Simulation summary

Cu2LaO4Sc in P-3m1
functional: MACE-MPA-0+D3(BJ) (machine-learned potential)
wavenumber of the lowest-lying optical phonon at the Brillouin zone centre (negative if imaginary): 40.40 cm^-1

CuSiSr2 in Amm2
functional: DFT-PBEsol
wavenumber of the lowest-lying optical phonon at the Brillouin zone centre (negative if imaginary): 73.46 cm^-1
electron-phonon interaction constant lambda: 0.326
mean free path of electrons at 300 K: 5.877 nm

Ba3Cl2IP3Sr3 in Cm
functional: DFT-PBEsol
wavenumber of the lowest-lying optical phonon at the Brillouin zone centre (negative if imaginary): 58.69 cm^-1

Ir2InPb in P4/mmm
functional: hybrid DFT (HSE06)
wavenumber of the lowest-lying optical phonon at the Brillouin zone centre (negative if imaginary): 58.52 cm^-1

GeBiTe3 in R-3
functional: DFT (LDA)
wavenumber of the lowest-lying optical phonon at the Brillouin zone centre (negative if imaginary): 31.65 cm^-1

InLaNi2 in R-3m
functional: DFT-PBEsol
wavenumber of the lowest-lying optical phonon at the Brillouin zone centre (negative if imaginary): 91.35 cm^-1
ρab (phonon-limited, 300 K): 19.53 μΩ·cm
ρph(300 K) along c: 64.67 μΩ·cm
electron-phonon interaction constant lambda: 0.519
mean free path of electrons at 300 K: 4.980 nm

Pt2Cu3 in R-3m, +1.2% biaxial strain in the (0001) plane
functional: DFT-PBEsol
wavenumber of the lowest-lying optical phonon at the Brillouin zone centre (negative if imaginary): 48.93 cm^-1

Cd3Zn2Se3STe in Cm, +2% uniaxial strain along [010]
functional: DFT (r2SCAN)
wavenumber of the lowest-lying optical phonon at the Brillouin zone centre (negative if imaginary): 34.24 cm^-1